First-principles data

crystal & system & method & shortest Mo–O(carboxyl) bond length [Å] & length of the longest molybdenum–carboxyl oxygen bond [Å] & length of the terminal Mo–oxo bond [Å] \\
\hline
aqueous [MoO2(C2O4)2]²⁻ & distorted octahedral, singlet, ligand bound by 4 carboxyl O; ligand, in any protonation state: oxalate & B3LYP-D4/C-PCM with no outer waters & 2.024 & 2.205 & 1.703 \\